Simulation summary

the reaction BN(C(CH3)(NCH3))(CH3)* → Me-amd* + B* on Rh(111), Me-amd: N,N'-dimethylacetamidinate by harmonic transition-state theory on optB88-vdW//rev-vdW-DF2 (remark: the same calculation in rev-vdW-DF2 missed its lab check on barriers) -> log10 of the forward rate coefficient in s⁻¹ at 200 °C -2.5, log10 of the forward rate coefficient in s⁻¹ at 300 °C 0.1, log10 of the forward rate coefficient in s⁻¹ at 400 °C 2.0, log10(k_rev/s⁻¹) at 300 °C, per site at unit coverages 8.4
Al7ScN8 (space group Cm), Zr_Al, ordered compound, not a random alloy, Wyckoff site 2a, 4 × N at d_avg = 1.91 Å by DD-RSH-CAM (remark: this method missed its lab check) -> q_max (stable charge states) 1 e, lowest value of q among the stable charge states -1 e
zinc-blende gallium phosphide, F_P, BTE-RTA, T = 300 K, off-centre F with q = +2, n_def = 1 × 10^20 cm^-3, phonon–electron scattering omitted by r2SCAN + T-matrix and Boltzmann transport (remark: this method missed its lab check on dopants that give free carriers; the defect's scattering is probably a little low) -> phonon frequency f_50 at 50% of the accumulated κph 1.2 THz, phonon MFP at 50% thermal conductivity accumulation 490 nm
surface step RuHCl(CO)3* + H* → RuCl(CO)3* + H2* on the (0001) face of ruthenium by r2SCAN+rVV10//rev-vdW-DF2 (remark: the same calculation in rev-vdW-DF2 missed its lab check; a ligand is bound by another atom than usual; only an estimate, as no saddle converged) -> ΔE‡ from the separately adsorbed reactants 0.99 eV
gaseous Ti(NH2)(NMe2), name: amido(dimethylamido)titanium by ωB97M-V//ωB97X-D3(BJ) (remark: a structure keeps a stray imaginary mode) -> Ti 3d contribution to the orbital from which the electron is removed in vertical ionisation 49 %, Ti 4s contribution to the orbital from which the electron is removed in vertical ionisation 44 %, r.m.s. radius of the orbital that loses an electron on vertical ionisation 1.6 Å
an adlayer of Cp on Al/Rh-terminated RhAl(110), 1.77 nm² cell by RPBE//rev-vdW-DF2 (remark: not checked against measurements; a forced packing, past saturation) -> E_f per adsorbate at 4.5 nm⁻² (average, referenced to CH4(g) and H2(g)) 7.52 eV
CuAu-I ordered InGaAs2 (space group P-4m2), As on Ga's site, In and Ga in alternate (001) planes (the real alloy is mostly random), charge +2 by r2SCAN meta-GGA (remark: such values missed their lab check; one k-point can split like atoms by about 0.3 eV) -> ΔEB(As 3d) w.r.t. perfect bulk (initial-state approx., 1 atom, 0.0 Å from defect center) 2.74 eV, mean initial-state As 3d binding energy shift of 4 atoms at 2.5 Å from the defect centre, relative to the pristine crystal 1.12 eV
CH3_N defect in free-standing single-layer h-BN by rev-vdW-DF2 -> most stable charge state for EF at midgap 0.00 e
O interstitial in 3:2:1 (In:Ga:Zn) amorphous In-Ga-Zn oxide, at a site where it rests at charge 0 as a peroxide ion, with O bonded to Ga at 1.91 Å, In at 2.16 Å, and O bonded to Zn at 1.98 Å, Ga at 2.01 Å, Fermi level at the conduction band minimum, against ½O2 by r2SCAN meta-GGA (remark: a learned potential made the glass; not checked against measurements, and a related check on crystals missed; a single hole may be bound too weakly; one site in one model) -> defect formation energy, q = -1 0.18 eV
a-Ta2O5 with a surface OH coverage of 4.7 per nm², H2 adsorbed on a full inhibitor layer of trimethoxy(propyl)silane (bound by Si(nPr)(OMe)3 + H* → SiC5H13O2* + CH4O; 1.6 per nm²), lateral cell area: 1.27 nm² by optB88-vdW//r2SCAN+rVV10 (remark: r2SCAN+rVV10 missed its lab check on layers' densities and losses; one patch of a glass that a learned potential made; the slab has a lower form) -> ΔE_ads for the molecularly adsorbed state (negative = stable) -0.09 eV
wurtzite gallium nitride, F_i–F_i pair, charge -1, spin 1/2, about Cs symmetry, nucleus: F with 1 Ga at 1.92 Å, part of the defect, 2.28 Å from the atom with the most spin, mean of 2 alike by HSE06 hybrid DFT -> Voronoi spin population of the atom 0.035 electrons, s contribution to the site's PAW-sphere spin magnetisation 0.002 electrons, p-projected spin magnetization within the atom's PAW sphere 0.029 electrons
reactant-side complex on the gas-phase pathway from Al(CH3)3 + Si(OH)(NH2)3 to Al(OSi(NH2)3)(CH3)2 + CH4, singlet; second reactant: a molecular model of a silanol on nitride; surface modeled: silicon nitride by ωB97X-D3(BJ) -> S_rel (298 K, 1 bar, separated reactants as zero) -191.4 J/(mol K), Al–N distance for the extra bond between the two reactants 2.06 Å, Mayer bond order for the additional inter-reactant Al-N bond 0.52, sum of Hirshfeld charges on the atoms of the first reactant -0.28 e
wurtzite GaN with In on 8.33% of the cation sites, stress-free, one quasi-random Ga44In4N48 cell, single domain by HSE06 hybrid DFT (remark: not checked against measurements) -> piezoelectric constant e33 0.81 C/m2, piezoelectric constant e31 -0.43 C/m2, piezoelectric constant e15 -0.30 C/m2, effective thin-film piezoelectric coefficient e31,f -0.64 C/m2
La-substituted wurtzite GaN (8.33% cation-site substitution), (0001) film biaxially strained by +1%, one Ga44La4N48 SQS, P reversal in 48 f.u., lowest path found, path unconstrained by HSE06 on r2SCAN+rVV10 geometries (remark: not checked against measurements) -> energy barrier for polarization reversal 79.9 meV per formula unit
an isolated pair of neutral Rb and Bi atoms, lowest electronic state found, relative to the separate atoms by scalar-relativistic ωB97M-V (remark: not checked against measurements; lacks spin-orbit coupling, which matters here) -> interaction energy ΔE_int at 3 Å -0.825 eV
gas-phase reaction Y(NMe2)3 → Y(NMe2)2 + NMe2 by a collision-limit estimate on ωB97M-V//PBE0-D3(BJ) (remark: not checked against measurements) -> upper-limit estimate of log10(k∞ / s⁻¹) at T = 200 °C -18.8, upper-limit estimate of log10(k∞ / s⁻¹) at T = 300 °C -12.1, upper-limit estimate of log10(k∞ / s⁻¹) at T = 400 °C -7.4
low quartz (silica), Os_Si, energetically preferred configuration in each charge state by HSE06 hybrid DFT (remark: the supercell may bias an open shell's anisotropy; not checked against measurements) -> minimum principal component of the elastic dipole tensor, charge state -1, Fermi level at the valence band maximum (positive for expansion) -8.6 eV, intermediate principal value of the elastic dipole tensor (positive = expansive) for charge state -1, Fermi level at the VBM 8.2 eV, P1 in the -1 charge state for EF = Ev (elastic dipole principal values ordered P1 ≥ P2 ≥ P3, positive for dilatation of the crystal) 10.5 eV
the first transition state in the aqueous cleavage of the Si-H bond of Si(SiH3)(CH3)(OH)-H (a cluster model of silicon with carbon) by HF2⁻, 3 further explicit waters, etchant at 1 mol/L, associative path; at this point: Si-F forms and 2 H transfers by ωB97M-V/SMD//B3LYP-D4 -> Wiberg bond index of the Si–H bond to the leaving group 0.91, IAO partial charge of the central Si 1.05 e, IAO atomic charge on the departing H atom -0.17 e, Wiberg bond index (WBI) for the incipient Si–F bond 0.15
S-for-Al substitution at the Σ7 [-111] (321) symmetrical tilt GB of RuAl (CsCl prototype), solute concentration per unit boundary area: 3.0 nm⁻² by r2SCAN meta-GGA -> minimum S-Ru distance 2.21 Å, minimum S-Al distance 2.78 Å, q_Bader(S solute) -0.62 e, solute-induced expansion normal to the boundary (relative to the clean boundary) -0.07 Å
aqueous reaction H3PO4 + Sc(OH)2(NHSc(OH)2(H2O))(H2O) → Sc(OH)2(OP(O)(OH)2)(H2O) + Sc(OH)2(NH2)(H2O), 1 M undissociated species in pure water, implicit solvent only by LC-ωPBE-D3(BJ)/SMD//B3LYP-D4 (remark: checked against only a few measurements) -> Gibbs free energy of reaction at 25 °C -108.5 kJ/mol
a-HfO2 with a surface OH coverage of 6.7 per nm², reaction O-[C3H9Si]* + HfCp2Cl2 → O-Hf(C5H5)2Cl* + [C3H9Si]Cl (HfCp2Cl2 = dichlorobis(cyclopentadienyl)hafnium) at a full inhibitor layer of (dimethylamino)trimethylsilane (bound by SiMe3(NMe2) + H* → SiC3H9* + C2H7N; 2.5 per nm²), less one molecule per cell,, lateral cell area: 1.19 nm² by ωB97M-V//r2SCAN+rVV10 (remark: not checked against measurements; one patch of a glass that a learned potential made) -> apparent activation energy relative to the separated reactants 1.59 eV, activation barrier from the adsorbed state 2.84 eV, adsorbed-product state energy with respect to the isolated reactants -0.82 eV, reaction energy including product desorption, relative to the separated reactants -0.05 eV
h-BN-like Al0.75Sc0.25N with 2.08% In substitution on the cation sublattice, layers constrained to be planar, σ = 0, single SQS configuration, Al35Sc12InN48 by HSE06 on r2SCAN+rVV10 geometries (remark: not checked against measurements) -> valence band offset relative to the wurtzite phase (anion-aligned) 1.31 eV, shift of the conduction band minimum from its wurtzite-phase value, referenced to the anions -0.40 eV
isolated system of one neutral cadmium atom and one neutral indium atom, lowest state found, φ defined by V(r) = (Z_1Z_2e²/4πε_0r)φ(r) by scalar-relativistic r2SCAN (remark: not checked against measurements) -> Coulomb screening factor for atoms 1.4 Å apart 0.00203, Coulomb screening factor for atoms 1.5 Å apart 0.00143, Coulomb screening factor for atoms 1.6 Å apart 0.00101, Coulomb screening factor for atoms 1.8 Å apart 0.000487, Coulomb screening factor for atoms 2 Å apart 0.000224, Coulomb screening factor for atoms 2.2 Å apart 8.79e-05
a-Al2O3 with a surface OH coverage of 7.2 per nm², reaction O-H* + SiMe3(NEt2) → O-SiMe3* + HNEt2 (SiMe3(NEt2) = (diethylamino)trimethylsilane), surface cell area 1.11 nm², p = 10 Pa by transition-state theory on HSE06-D3(BJ)//r2SCAN+rVV10 (remark: r2SCAN+rVV10 missed its lab check on sticking probabilities; one patch of a glass that a learned potential made; the slab has a lower form) -> Arrhenius activation energy for reaction from the adsorbed state (250 °C) 1.05 eV, log10 of the first-order rate constant for reaction of the adsorbed species, in s⁻¹, at 250 °C 0.9, log10 of the backward rate constant (s⁻¹) at 250 °C -3.4, log10 of the reaction probability at 250 °C -7.5